Simulation summary

Formula & Case & Method & Remark & Result \\
\hline
atomic hydrogen adsorbed on molybdenum (110) with CN preadsorbed at 4.6 per nm² & A = 1.75 nm² & RPBE//rev-vdW-DF2 & the same calculation in rev-vdW-DF2 missed its lab check on clean surfaces & formation energy relative to H2(g) -0.37 eV \\
OH adsorbed on a silicon-terminated CoSi2(111) slab precovered with 10.8 oxygen atoms per nm² & A = 1.12 nm² & optB88-vdW//rev-vdW-DF2 & the same calculation in rev-vdW-DF2 missed its lab check on clean surfaces; the surface itself rearranges; the layer rearranges into a lower form than its reference; an adsorbed state may be short-lived; the layer has a lower arrangement that the search missed; may include a further rebuilding of the surface & ΔE_f [H2O(g)/H2(g) reference] -1.88 eV; change in adsorption energy relative to the clean surface (positive = weaker binding) -1.12 eV \\